Relaxed structures from a DFT study of the etch step (*Ge)(*GeH)GeBr2 + HBr(g) → (*Ge)GeBr3 + *GeH2 (HBr breaking the Ge-Ge chain bond; once the site has reacted with 1 HBr) on Ge(110), with one H on each top Ge atom

They can include metastable forms, forms that only their symmetry keeps from distorting, and reference structures, such as a clean host or a free molecule. Many lattices were held, and may come from another functional. Learned potentials proposed many of the starting structures, and made any amorphous part.

A slab (1 Br, 60 Ge and 23 H atoms), relaxed in r2SCAN+rVV10 with the first 24 atoms held:
84
Lattice="11.9997 0 0 0 11.3135 0 0 0 25" pbc="T T F"
H 2 0.518 6
H 6 0.518 6
H 10 0.518 6
H 0 3.724 6
H 4 3.724 6
H 8 3.724 6
H 2 6.175 6
H 6 6.175 6
H 10 6.175 6
H 0 9.381 6
H 4 9.381 6
H 8 9.381 6
Ge 2 1.414 7.253
Ge 6 1.414 7.253
Ge 10 1.414 7.253
Ge 0 2.828 7.253
Ge 4 2.828 7.253
Ge 8 2.828 7.253
Ge 2 7.071 7.253
Ge 6 7.071 7.253
Ge 10 7.071 7.253
Ge 0 8.485 7.253
Ge 4 8.485 7.253
Ge 8 8.485 7.253
Ge 2.001 -0.001 9.237
Ge 3.998 4.243 9.238
Ge 7.995 4.243 9.238
Ge 11.997 4.241 9.24
Ge 1.997 5.657 9.238
Ge 5.996 5.659 9.241
Ge 9.997 5.657 9.238
Ge -0.001 9.901 9.239
Ge 3.999 9.899 9.24
Ge 8 9.897 9.242
Ge 5.999 11.31 9.237
Ge 9.997 11.312 9.237
Ge 1.997 1.408 11.236
Ge 5.996 1.408 11.238
Ge 9.993 1.406 11.237
Ge 3.996 2.827 11.234
Ge 7.994 2.828 11.235
Ge 11.993 2.82 11.233
Ge 1.997 7.072 11.233
Ge 5.998 7.073 11.24
Ge 10.002 7.073 11.232
Ge -0.001 8.492 11.238
Ge 3.997 8.491 11.243
Ge 7.999 8.49 11.247
Ge 2.001 0 13.238
Ge 10.001 0 13.24
Ge 11.997 4.225 13.23
Ge 3.997 4.254 13.221
Ge 8.001 4.257 13.22
Ge 1.986 5.65 13.22
Ge 5.999 5.67 13.245
Ge 10.011 5.655 13.222
Ge 0.001 9.896 13.242
Ge 5.999 11.293 13.238
Ge 3.993 9.888 13.257
Ge 8.008 9.89 13.259
Ge 6.002 1.503 15.149
Ge 2.002 1.421 15.221
Ge 10.003 1.425 15.221
Ge 0.004 2.811 15.22
Ge 3.974 2.842 15.205
Ge 8.029 2.843 15.204
Ge 1.994 7.06 15.202
Ge 6.001 7.088 15.235
Ge 10.007 7.064 15.205
Ge 0.001 8.456 15.213
Ge 3.984 8.452 15.231
Ge 8.016 8.456 15.236
H 2.018 0.523 16.48
H 9.987 0.527 16.48
H 0.005 3.724 16.47
H 4.008 3.727 16.466
H 7.996 3.729 16.464
H 1.982 6.144 16.452
H 10.019 6.147 16.453
H 6.001 6.164 16.478
H 3.933 9.343 16.491
H 8.065 9.346 16.495
H 0.002 9.356 16.473
Br 5.998 0.239 17.145

A slab (2 Br, 60 Ge and 24 H atoms), relaxed in r2SCAN+rVV10 with the first 24 atoms held:
86
Lattice="11.9997 0 0 0 11.3135 0 0 0 25" pbc="T T F"
H 2 0.518 6
H 6 0.518 6
H 10 0.518 6
H 0 3.724 6
H 4 3.724 6
H 8 3.724 6
H 2 6.175 6
H 6 6.175 6
H 10 6.175 6
H 0 9.381 6
H 4 9.381 6
H 8 9.381 6
Ge 2 1.414 7.253
Ge 6 1.414 7.253
Ge 10 1.414 7.253
Ge 0 2.828 7.253
Ge 4 2.828 7.253
Ge 8 2.828 7.253
Ge 2 7.071 7.253
Ge 6 7.071 7.253
Ge 10 7.071 7.253
Ge 0 8.485 7.253
Ge 4 8.485 7.253
Ge 8 8.485 7.253
Ge 2.014 0.002 9.227
Ge 7.982 4.23 9.235
Ge 11.993 4.241 9.227
Ge 2.002 5.647 9.232
Ge 5.993 5.66 9.238
Ge 9.987 5.656 9.235
Ge 0.018 9.912 9.224
Ge 4.011 9.907 9.241
Ge 7.984 9.907 9.242
Ge 9.998 11.294 9.222
Ge 6.002 0.022 9.297
Ge 4.006 4.227 9.256
Ge 2 1.384 11.237
Ge 9.99 1.379 11.216
Ge 8.003 2.805 11.225
Ge 11.989 2.792 11.189
Ge 2.013 7.067 11.219
Ge 5.982 7.076 11.232
Ge 10.003 7.157 11.169
Ge 0.023 8.512 11.217
Ge 3.991 8.501 11.237
Ge 3.997 2.8 11.265
Ge 7.968 8.521 11.254
Ge 5.989 1.385 11.395
Ge 11.988 4.287 13.096
Ge 8.107 4.353 13.087
Ge 10.06 5.769 13.13
Ge 2.019 5.608 13.179
Ge 6.032 5.62 13.189
Ge 11.978 9.888 13.242
Ge 9.975 11.31 13.239
Ge 4.036 4.189 13.271
Ge 3.931 9.814 13.308
Ge 7.982 9.876 13.32
Ge 1.97 11.307 13.254
Ge 5.927 11.222 13.467
H 6.806 2.328 14.85
Ge 11.944 2.944 15.079
Ge 8.165 3.04 15.084
Ge 1.849 1.485 15.18
Ge 10.018 1.496 15.156
Ge 1.944 6.958 15.179
Ge 6.021 6.976 15.188
Ge 10.023 7.055 15.197
Ge 3.969 8.261 15.203
Ge 0.016 8.442 15.21
Ge 3.873 2.847 15.345
Ge 8 8.393 15.259
Ge 5.478 1.014 15.784
H 11.95 3.839 16.341
H 8.022 3.9 16.342
H 1.561 0.623 16.418
H 1.885 6.035 16.42
H 6.025 6.041 16.422
H 10.058 6.065 16.386
H 10.087 0.67 16.454
H 3.965 9.041 16.519
H 0.061 9.333 16.474
H 7.982 9.275 16.527
H 3.781 3.791 16.559
Br 7.242 0.959 17.375
Br 4.065 11.302 17.45

A slab (3 Br, 60 Ge and 25 H atoms), relaxed in r2SCAN+rVV10 with the first 24 atoms held:
88
Lattice="11.9997 0 0 0 11.3135 0 0 0 27.5" pbc="T T F"
H 2 0.518 6
H 6 0.518 6
H 10 0.518 6
H 0 3.724 6
H 4 3.724 6
H 8 3.724 6
H 2 6.175 6
H 6 6.175 6
H 10 6.175 6
H 0 9.381 6
H 4 9.381 6
H 8 9.381 6
Ge 2 1.414 7.253
Ge 6 1.414 7.253
Ge 10 1.414 7.253
Ge 0 2.828 7.253
Ge 4 2.828 7.253
Ge 8 2.828 7.253
Ge 2 7.071 7.253
Ge 6 7.071 7.253
Ge 10 7.071 7.253
Ge 0 8.485 7.253
Ge 4 8.485 7.253
Ge 8 8.485 7.253
Ge 2.008 0 9.223
Ge 7.985 4.229 9.233
Ge 11.992 4.244 9.223
Ge 2.002 5.642 9.229
Ge 5.998 5.658 9.237
Ge 9.984 5.659 9.236
Ge 0.014 9.91 9.224
Ge 4.006 9.911 9.233
Ge 7.989 9.909 9.242
Ge 10.001 11.3 9.227
Ge 6.002 0.017 9.289
Ge 4.008 4.227 9.253
Ge 2 1.384 11.226
Ge 9.996 1.382 11.225
Ge 8.008 2.808 11.226
Ge 11.996 2.799 11.188
Ge 2.009 7.063 11.211
Ge 5.985 7.076 11.229
Ge 9.997 7.154 11.173
Ge 0.018 8.508 11.215
Ge 3.989 8.487 11.211
Ge 3.999 2.795 11.255
Ge 7.968 8.527 11.259
Ge 5.995 1.383 11.377
Ge 0.011 4.294 13.096
Ge 8.108 4.354 13.095
Ge 10.07 5.757 13.129
Ge 2.037 5.624 13.185
Ge 6.035 5.628 13.191
Ge 11.98 9.875 13.245
Ge 1.971 11.296 13.233
Ge 9.987 11.31 13.25
Ge 4.045 4.192 13.252
Ge 3.922 9.796 13.272
Ge 7.991 9.871 13.338
Ge 5.915 11.191 13.417
H 6.878 2.15 14.697
Ge 11.988 2.95 15.074
Ge 8.155 2.985 15.06
Ge 1.884 1.474 15.154
Ge 10.065 1.505 15.162
Ge 1.964 6.97 15.195
Ge 6.016 6.975 15.199
Ge 10.033 7.034 15.194
Ge 3.98 8.292 15.204
Ge 0.018 8.431 15.217
Ge 3.903 2.846 15.315
Ge 8.01 8.368 15.267
Ge 5.496 0.99 15.713
H 0.013 3.837 16.341
H 1.594 0.608 16.389
H 7.835 3.756 16.35
H 1.921 6.038 16.429
H 6.005 6.034 16.428
H 10.062 6.038 16.379
H 10.159 0.692 16.465
H 3.802 3.775 16.534
H 3.985 9.128 16.488
H 8.013 9.223 16.55
H 0.046 9.328 16.478
Br 7.318 0.71 17.206
Br 4.07 0.093 17.517
H 4.832 2.144 18.732
Br 5.244 3.428 19.234

A slab (3 Br, 60 Ge and 25 H atoms), relaxed in r2SCAN+rVV10 with the first 24 atoms held:
88
Lattice="11.9997 0 0 0 11.3135 0 0 0 27.5" pbc="T T F"
H 2 0.518 6
H 6 0.518 6
H 10 0.518 6
H 0 3.724 6
H 4 3.724 6
H 8 3.724 6
H 2 6.175 6
H 6 6.175 6
H 10 6.175 6
H 0 9.381 6
H 4 9.381 6
H 8 9.381 6
Ge 2 1.414 7.253
Ge 6 1.414 7.253
Ge 10 1.414 7.253
Ge 0 2.828 7.253
Ge 4 2.828 7.253
Ge 8 2.828 7.253
Ge 2 7.071 7.253
Ge 6 7.071 7.253
Ge 10 7.071 7.253
Ge 0 8.485 7.253
Ge 4 8.485 7.253
Ge 8 8.485 7.253
Ge 0.012 4.248 9.243
Ge 3.997 4.237 9.246
Ge 8.001 4.261 9.214
Ge 5.988 5.663 9.244
Ge 10.007 5.657 9.233
Ge 8.005 9.893 9.236
Ge 11.996 9.884 9.245
Ge 1.994 11.309 9.243
Ge 5.994 11.286 9.213
Ge 10.005 11.307 9.235
Ge 2.017 5.677 9.256
Ge 3.99 9.889 9.255
Ge 1.995 1.397 11.245
Ge 6.004 1.441 11.165
Ge 10.001 1.399 11.232
Ge 0.001 2.821 11.231
Ge 8.01 2.834 11.177
Ge 7.992 8.451 11.21
Ge 11.992 8.467 11.244
Ge 3.981 2.83 11.253
Ge 9.991 7.03 11.252
Ge 2.008 7.084 11.274
Ge 5.981 7.05 11.268
Ge 4.026 8.539 11.303
Ge 6.138 11.286 13.099
Ge 7.927 4.167 13.215
Ge 11.966 4.219 13.236
Ge 9.956 5.594 13.248
Ge 8.08 9.824 13.234
Ge 0.031 9.859 13.249
Ge 10.042 11.279 13.222
Ge 1.986 0.027 13.276
Ge 3.949 4.207 13.278
Ge 5.953 5.625 13.267
Ge 1.974 5.652 13.258
Ge 4.028 9.977 13.362
H 6.76 1.24 14.226
Ge 7.795 2.452 14.983
Ge 9.928 1.341 15.242
Ge 11.872 2.82 15.228
Ge 9.989 7.022 15.219
Ge 2.009 7.088 15.232
Ge 6.001 7.059 15.242
Ge 8.011 8.424 15.229
Ge 11.981 8.429 15.228
Ge 1.855 1.423 15.278
H 5.017 1.89 15.308
Ge 3.821 2.83 15.296
Ge 4.019 8.474 15.293
H 6.976 2.957 16.177
H 9.944 0.423 16.48
H 1.843 0.49 16.505
H 3.872 3.75 16.516
H 11.845 3.73 16.476
H 6.01 6.147 16.49
H 9.997 6.111 16.467
H 2.021 6.174 16.48
H 8.049 9.333 16.47
H 11.943 9.343 16.473
H 4.015 9.351 16.563
Ge 7.038 0.467 17.509
Br 4.671 0.574 18.099
Br 7.915 2.423 18.67
Br 7.775 10.075 19.031

A slab (3 Br, 60 Ge and 25 H atoms), relaxed in r2SCAN+rVV10 with the first 24 atoms held:
88
Lattice="11.9997 0 0 0 11.3135 0 0 0 27.5" pbc="T T F"
H 2 0.518 6
H 6 0.518 6
H 10 0.518 6
H 0 3.724 6
H 4 3.724 6
H 8 3.724 6
H 2 6.175 6
H 6 6.175 6
H 10 6.175 6
H 0 9.381 6
H 4 9.381 6
H 8 9.381 6
Ge 2 1.414 7.253
Ge 6 1.414 7.253
Ge 10 1.414 7.253
Ge 0 2.828 7.253
Ge 4 2.828 7.253
Ge 8 2.828 7.253
Ge 2 7.071 7.253
Ge 6 7.071 7.253
Ge 10 7.071 7.253
Ge 0 8.485 7.253
Ge 4 8.485 7.253
Ge 8 8.485 7.253
Ge 2.01 0.003 9.227
Ge 7.985 4.231 9.232
Ge 11.993 4.243 9.225
Ge 2.003 5.645 9.23
Ge 5.995 5.658 9.237
Ge 9.988 5.659 9.237
Ge 0.016 9.911 9.223
Ge 4.007 9.908 9.236
Ge 7.986 9.906 9.24
Ge 9.999 11.295 9.223
Ge 6.001 0.018 9.292
Ge 4.007 4.226 9.256
Ge 2.002 1.389 11.234
Ge 9.995 1.381 11.215
Ge 8.009 2.808 11.22
Ge 11.992 2.798 11.19
Ge 2.012 7.065 11.214
Ge 5.984 7.076 11.228
Ge 10.005 7.155 11.175
Ge 0.024 8.51 11.214
Ge 3.992 8.497 11.228
Ge 4 2.802 11.265
Ge 7.971 8.521 11.251
Ge 5.994 1.388 11.383
Ge 11.994 4.289 13.101
Ge 8.113 4.356 13.084
Ge 10.066 5.77 13.139
Ge 2.023 5.613 13.179
Ge 6.039 5.626 13.188
Ge 11.984 9.882 13.241
Ge 1.973 11.306 13.247
Ge 9.985 11.309 13.235
Ge 4.043 4.197 13.265
Ge 3.93 9.809 13.298
Ge 7.992 9.874 13.318
Ge 5.93 11.211 13.441
H 6.821 2.299 14.838
Ge 11.955 2.947 15.084
Ge 8.179 3.035 15.077
Ge 1.857 1.481 15.174
Ge 10.035 1.492 15.155
Ge 1.954 6.963 15.181
Ge 6.027 6.978 15.19
Ge 10.031 7.056 15.207
Ge 3.978 8.269 15.203
Ge 0.023 8.443 15.214
Ge 3.871 2.859 15.338
Ge 8.005 8.393 15.259
Ge 5.476 1.019 15.746
H 1.57 0.619 16.412
H 11.962 3.836 16.35
H 8.013 3.883 16.351
H 1.897 6.037 16.419
H 6.03 6.038 16.419
H 10.062 6.067 16.398
H 10.108 0.663 16.451
H 3.97 9.059 16.513
H 0.07 9.339 16.474
H 7.989 9.275 16.528
H 3.774 3.796 16.553
Br 4.079 0.015 17.443
Br 7.27 0.906 17.352
H 6.432 2.885 18.45
Br 5.986 4.169 18.925

A slab (3 Br, 60 Ge and 25 H atoms), relaxed in r2SCAN+rVV10 with the first 24 atoms held:
88
Lattice="11.9997 0 0 0 11.3135 0 0 0 27.5" pbc="T T F"
H 2 0.518 6
H 6 0.518 6
H 10 0.518 6
H 0 3.724 6
H 4 3.724 6
H 8 3.724 6
H 2 6.175 6
H 6 6.175 6
H 10 6.175 6
H 0 9.381 6
H 4 9.381 6
H 8 9.381 6
Ge 2 1.414 7.253
Ge 6 1.414 7.253
Ge 10 1.414 7.253
Ge 0 2.828 7.253
Ge 4 2.828 7.253
Ge 8 2.828 7.253
Ge 2 7.071 7.253
Ge 6 7.071 7.253
Ge 10 7.071 7.253
Ge 0 8.485 7.253
Ge 4 8.485 7.253
Ge 8 8.485 7.253
Ge 2.008 -0.001 9.222
Ge 7.988 4.227 9.233
Ge 11.992 4.243 9.224
Ge 2.005 5.641 9.23
Ge 6.001 5.656 9.235
Ge 9.985 5.661 9.237
Ge 0.015 9.909 9.224
Ge 4.005 9.908 9.235
Ge 7.989 9.908 9.243
Ge 10.001 11.299 9.227
Ge 6.001 0.014 9.29
Ge 4.011 4.225 9.253
Ge 1.998 1.379 11.227
Ge 9.996 1.378 11.225
Ge 8.008 2.804 11.223
Ge 11.995 2.797 11.188
Ge 2.011 7.06 11.213
Ge 5.988 7.072 11.227
Ge 10.002 7.154 11.176
Ge 0.022 8.508 11.216
Ge 3.991 8.482 11.212
Ge 3.999 2.789 11.252
Ge 7.969 8.525 11.257
Ge 5.995 1.379 11.38
Ge 0.007 4.289 13.098
Ge 8.106 4.35 13.09
Ge 10.067 5.756 13.133
Ge 4.044 4.189 13.247
Ge 2.033 5.619 13.184
Ge 6.034 5.623 13.19
Ge 11.979 9.87 13.25
Ge 1.972 11.288 13.233
Ge 9.985 11.303 13.248
Ge 3.923 9.788 13.276
Ge 7.989 9.865 13.334
Ge 5.915 11.188 13.425
H 6.871 2.149 14.691
Ge 11.983 2.942 15.076
Ge 8.148 2.98 15.054
Ge 1.879 1.467 15.154
Ge 10.058 1.5 15.159
Ge 1.961 6.96 15.197
Ge 6.018 6.966 15.201
Ge 10.032 7.031 15.201
Ge 3.98 8.279 15.206
Ge 0.018 8.426 15.222
Ge 3.894 2.843 15.311
Ge 8.008 8.365 15.266
Ge 5.49 0.992 15.721
H 0.004 3.828 16.344
H 7.828 3.759 16.339
H 1.593 0.599 16.388
H 1.918 6.028 16.431
H 6.006 6.025 16.431
H 10.064 6.038 16.388
H 10.146 0.679 16.458
H 3.778 3.779 16.524
H 3.98 9.109 16.494
H 8.006 9.225 16.547
H 0.052 9.319 16.484
Br 7.3 0.757 17.239
Br 4.065 0.078 17.513
H 4.777 2.18 18.726
Br 5.162 3.475 19.22

A slab (3 Br, 60 Ge and 25 H atoms), relaxed in r2SCAN+rVV10 with the first 24 atoms held:
88
Lattice="11.9997 0 0 0 11.3135 0 0 0 27.5" pbc="T T F"
H 2 0.518 6
H 6 0.518 6
H 10 0.518 6
H 0 3.724 6
H 4 3.724 6
H 8 3.724 6
H 2 6.175 6
H 6 6.175 6
H 10 6.175 6
H 0 9.381 6
H 4 9.381 6
H 8 9.381 6
Ge 2 1.414 7.253
Ge 6 1.414 7.253
Ge 10 1.414 7.253
Ge 0 2.828 7.253
Ge 4 2.828 7.253
Ge 8 2.828 7.253
Ge 2 7.071 7.253
Ge 6 7.071 7.253
Ge 10 7.071 7.253
Ge 0 8.485 7.253
Ge 4 8.485 7.253
Ge 8 8.485 7.253
Ge 10.006 -0.001 9.237
Ge 4.005 4.246 9.226
Ge 11.993 4.245 9.237
Ge 2.003 5.654 9.233
Ge 6.006 5.659 9.244
Ge 9.981 5.66 9.241
Ge 0.004 9.893 9.238
Ge 4.001 9.898 9.237
Ge 8.01 9.898 9.243
Ge 2 11.31 9.232
Ge 6.006 11.297 9.237
Ge 7.993 4.227 9.254
Ge 2.007 1.4 11.225
Ge 5.995 1.418 11.249
Ge 10.003 1.401 11.233
Ge 0.005 2.817 11.218
Ge 3.997 2.839 11.216
Ge 2.003 7.048 11.239
Ge 9.997 7.066 11.248
Ge 0.002 8.469 11.228
Ge 4.015 8.461 11.211
Ge 7.984 8.505 11.249
Ge 8.009 2.826 11.269
Ge 6.014 7.043 11.27
Ge 5.937 11.163 13.145
Ge 10.029 0.015 13.244
Ge 0.021 4.235 13.199
Ge 4.041 4.22 13.232
Ge 2.023 5.626 13.228
Ge 10.01 5.629 13.22
Ge 11.985 9.853 13.235
Ge 1.956 11.294 13.215
Ge 8.018 4.208 13.293
Ge 6.031 5.665 13.301
Ge 3.913 9.823 13.26
Ge 8.042 9.895 13.317
H 5.073 1.405 14.377
Ge 4.105 2.539 14.998
Ge 1.999 1.377 15.208
Ge 10.114 1.41 15.238
Ge 0.067 2.835 15.177
Ge 1.997 7.025 15.216
Ge 10.029 7.027 15.205
Ge 0.011 8.429 15.22
Ge 8.159 2.832 15.323
Ge 6.012 7.106 15.309
Ge 3.97 8.435 15.263
Ge 8.055 8.439 15.273
H 6.907 1.954 15.404
H 4.782 3.043 16.269
H 1.926 0.46 16.439
H 10.212 0.466 16.448
H 0.084 3.735 16.433
H 3.818 9.409 16.448
H 8.205 3.785 16.527
H 1.982 6.093 16.45
H 6.007 6.142 16.511
H 10.036 6.11 16.45
H 0.014 9.335 16.471
H 8.236 9.374 16.483
Ge 6.09 10.852 17.154
Br 4.237 0.676 18.205
Br 7.893 0.702 18.267
Br 6.052 8.825 18.498

A slab (3 Br, 60 Ge and 25 H atoms), relaxed in r2SCAN+rVV10 with the first 24 atoms held:
88
Lattice="11.9997 0 0 0 11.3135 0 0 0 27.5" pbc="T T F"
H 2 0.518 6
H 6 0.518 6
H 10 0.518 6
H 0 3.724 6
H 4 3.724 6
H 8 3.724 6
H 2 6.175 6
H 6 6.175 6
H 10 6.175 6
H 0 9.381 6
H 4 9.381 6
H 8 9.381 6
Ge 2 1.414 7.253
Ge 6 1.414 7.253
Ge 10 1.414 7.253
Ge 0 2.828 7.253
Ge 4 2.828 7.253
Ge 8 2.828 7.253
Ge 2 7.071 7.253
Ge 6 7.071 7.253
Ge 10 7.071 7.253
Ge 0 8.485 7.253
Ge 4 8.485 7.253
Ge 8 8.485 7.253
Ge 1.994 -0.001 9.237
Ge 0.007 4.246 9.237
Ge 7.995 4.248 9.225
Ge 2.018 5.661 9.242
Ge 5.993 5.659 9.245
Ge 9.998 5.655 9.234
Ge 3.99 9.896 9.244
Ge 8 9.896 9.237
Ge 11.997 9.892 9.238
Ge 5.994 11.295 9.235
Ge 10 11.308 9.231
Ge 4.006 4.228 9.252
Ge 1.999 1.402 11.233
Ge 6.006 1.418 11.243
Ge 9.993 1.4 11.222
Ge 8.003 2.839 11.214
Ge 11.995 2.816 11.217
Ge 9.995 7.047 11.241
Ge 2.003 7.065 11.249
Ge 7.984 8.46 11.213
Ge 11.998 8.468 11.228
Ge 3.993 2.827 11.267
Ge 5.986 7.041 11.272
Ge 4.017 8.505 11.255
Ge 6.073 11.173 13.145
Ge 1.974 0.016 13.245
Ge 7.954 4.218 13.233
Ge 11.976 4.228 13.201
Ge 1.987 5.626 13.222
Ge 9.976 5.621 13.231
Ge 0.019 9.853 13.234
Ge 10.046 11.29 13.209
Ge 3.981 4.207 13.293
Ge 5.967 5.667 13.308
Ge 8.089 9.821 13.257
Ge 3.966 9.901 13.32
H 6.916 1.381 14.353
Ge 7.885 2.525 14.992
Ge 1.884 1.411 15.24
Ge 9.994 1.365 15.208
Ge 11.925 2.828 15.181
Ge 1.972 7.028 15.204
Ge 10.002 7.026 15.216
Ge 11.989 8.429 15.219
Ge 3.846 2.82 15.314
Ge 5.987 7.11 15.314
Ge 3.946 8.443 15.275
Ge 8.03 8.438 15.264
H 5.078 1.925 15.372
H 7.185 3.01 16.267
H 10.065 0.44 16.432
H 11.902 3.728 16.436
H 1.967 6.111 16.449
H 8.184 9.414 16.445
H 1.793 0.466 16.45
H 3.831 3.758 16.521
H 5.995 6.144 16.515
H 10.018 6.1 16.454
H 11.985 9.337 16.469
H 3.762 9.373 16.489
Ge 5.917 10.851 17.152
Br 7.776 0.666 18.212
Br 4.117 0.704 18.269
Br 5.95 8.821 18.495
